Calculated properties

tetragonal Fe2CoPtNi2 in P4mm, -1.6% biaxial strain in the (110) plane | r2SCAN | perpendicular strain ε_⊥ along the (110) normal 2.535 %
tetragonal MgS in P4_2/mnm, -2% biaxial strain in the (110) plane | r2SCAN | perpendicular strain ε_⊥ along the (110) normal 2.029 %
tetragonal W2B in I4/mcm, +1.5% biaxial strain in the (110) plane | r2SCAN | perpendicular strain ε_⊥ along the (110) normal -1.119 %
tetragonal Co2HfSi2 in I4/mmm, +1% biaxial strain in the (110) plane | r2SCAN | perpendicular strain ε_⊥ along the (110) normal -0.537 %
tetragonal GeO2, -1.5% biaxial strain in the (110) plane | r2SCAN | perpendicular strain ε_⊥ along the (110) normal 0.519 %
tetragonal Si7C in P-4m2, -1.6% biaxial strain in the (110) plane | r2SCAN | perpendicular strain ε_⊥ along the (110) normal 1.149 %
solid hydrogen peroxide (HO) in P4_12_12, +0.8% biaxial strain in the (110) plane | HSE06+D3 | perpendicular strain ε_⊥ along the (110) normal -0.445 %
tetragonal SrC2 in I4/mmm, -2.4% biaxial strain in the (110) plane | HSE06 | perpendicular strain ε_⊥ along the (110) normal 0.945 %
C11b Ti2Pd, +0.75% biaxial strain in the (110) plane | r2SCAN | perpendicular strain ε_⊥ along the (110) normal -0.712 %
Cd2SSe in P-4m2, +4.5% biaxial strain in the (110) plane | r2SCAN | perpendicular strain ε_⊥ along the (110) normal -7.094 %
α-TeO2, -2% biaxial strain in the (110) plane | r2SCAN | perpendicular strain ε_⊥ along the (110) normal 0.146 %